compound, space group, case, method, remark, result
C₅Hf₃NSc₂Y, P1, -, DFT-LDA, -, density of electronic states g(E) within roughly 0.4 eV on either side of the Fermi level 0.384 states/eV per atom
CaO₂Zn(101̄0), P3₁21, 11.0 Å slab, r2SCAN+D3(BJ), -, theoretical minimum direct band gap 2.791 eV
Fe3Co2, P4/mmm, -, DFT (PBEsol), -, density of electronic states g(E) within roughly 0.2 eV on either side of the Fermi level 0.616 states/eV per atom; spin polarisation of the electronic states near the Fermi level -34.66 %; largest local magnetic moment (spin contribution) 2.763 Bohr magnetons
BrNaO₂, P2₁/c, -, HISS, -, theoretical minimum direct band gap 4.584 eV
CeO₄Sr₂(100), Pbam, 12.1 Å slab, sX-LDA, -, theoretical E_gap 3.22 eV
Hg₂STe₃Zn₂, Cm, "cadmium replacing zinc (CdZn) (next to 4 Te), on 1 of 8 sublattice sites", r2SCAN meta-GGA, -, substitution energy 0.17 eV
BaGaIn₂(010), Amm2, 7.6 Å slab, DFT (PBEsol), -, surface energy σ 0.56 J m-2
AuSb₄Sn₅(100), I4/mmm, 8.5 Å slab, r2SCAN meta-GGA, doubtful, density of electronic states g(E) within roughly 0.2 eV on either side of the Fermi level 0.404 states/eV per atom
Ir₅PtW₂, Amm2, "neutral tungsten vacancy (VW) (site 2 of 2), 32-atom supercell, elemental reference states", HSE06 hybrid DFT, doubtful: it includes the strain energy of another functional's geometry, energy of formation 2.09 eV
Mo3Al8, C2/m, -, DFT (PBEsol), "doubtful: the average over energy may be far from the value at the Fermi level itself, and can even change the other way", density of electronic states g(E) within roughly 0.4 eV on either side of the Fermi level 0.198 states/eV per atom
Pt7Ni2, -, "(11-20) film, about 7 Å thick ({211} on the underlying cubic axes), with Pd for the outermost Pt", HSE06 hybrid DFT, -, density of electronic states g(E) within roughly 0.2 eV on either side of the Fermi level 0.468 states/eV per atom; spin polarisation of the electronic states near the Fermi level -41.14 %; largest local magnetic moment (spin contribution) 1.500 Bohr magnetons
AtBa₂NaO₆, Fm3̄m, -, DFT (PBEsol), -, electron effective mass 0.43 m_e
Au2AgIn, I-4m2, "(100) surface, 8.2 Å film", HSEsol+SOC, -, theoretical E_gap 0.00 eV
As₂BeK₂Rb₂, R3̄m, -, HSE06 hybrid DFT, -, theoretical minimum direct band gap 1.428 eV
Ba₂HfO₈Zr₂, C2/m, -, MACE-MPA-0 (machine-learned potential), -, VRH shear modulus G 36.83 GPa; modulus of elasticity (Hill average) 98.03 GPa; largest normal-mode wavenumber at the simulation cell's Brillouin-zone center 619.9 cm^-1; energy relative to the composition-weighted average of Ba₂Hf₃O₈ and Ba₂Zr₃O₈ in their C2/m forms -2.841 meV per atom; Poisson's ratio νH in the Hill approximation 0.331; longitudinal acoustic velocity (polycrystalline average) 5.045 km s⁻¹
GaLa₂Ni₂, C2/c, -, r2SCAN meta-GGA, -, lattice parameter a 9.506 Å; lattice constant b 5.565 Å; lattice parameter c 8.008 Å; crystal density 7.552 g/cc; mean NN distance 2.694 Å; angle between the a and c axes of the conventional cell 105.2 degrees
CN₄NbTi₄, R3̄m, -, r2SCAN+SOC, -, density of electronic states g(E) within roughly 0.4 eV on either side of the Fermi level 0.370 states/eV per atom
Ag₂AlCu, C2/m, -, r2SCAN meta-GGA, "doubtful: the k-mesh, or the interpolation on it, may be too coarse", lattice parameter a 5.560 Å; lattice constant b 5.584 Å; lattice parameter c 3.907 Å
O₃TiZn, P1̄, "neutral zinc vacancy (VZn), 30-atom supercell, elemental reference states", r2SCAN meta-GGA, -, energy of formation 6.11 eV
BiU, Fm3̄m, -, PET-OMat-S (machine-learned potential), -, K0 53 GPa
scheelite-type IO₄Rb, -, -, HSEsol, -, theoretical minimum direct band gap 4.653 eV
Hf4Se5Te3, Pm, "sheet, 1 layer", r2SCAN+D3(BJ), -, ionization energy 5.17 eV
HgS₂Se₂Zn₃, Pmm2, -, DFT (PBEsol), -, electron effective mass 0.08 m_e
Cd₂CsRb₃Sn₂Te₈, P222, -, PET-MAD-S 1.6+D3(BJ) (machine-learned potential), -, polycrystalline shear wave velocity 1.521 km s⁻¹; ΘD (elastic) 151.3 K